{"formula": "gaseous CoCp(NCMe)", "case": "name: (acetonitrile)(cyclopentadienyl)cobalt", "xc": "ωB97M-V//ωB97X-D3(BJ)", "remark": "a ground state's spin is unsure", "Co(3d) character of the hole left by vertical ionisation [%]": 77, "N(2p) character of the hole left by vertical ionisation [%]": 10, "C(2p) character of the hole left by vertical ionisation [%]": 8, "hole-orbital RMS radius (vertical ionisation) [Å]": 1.2}